Simulation summary

We ran LDA on a LiNaTe2Zn(11-20) slab (P3m1) (11.0 Å thick film) (remark: doubtful: it includes the strain energy of another functional's geometry) and found that its surface energy is 0.35 J/m². When an Ag2Au5(1 0 0) slab (C2/c) (12.8 Å thick film) is calculated with MACE-MPA-0 (machine-learned potential), the surface energy is 0.87 J/m².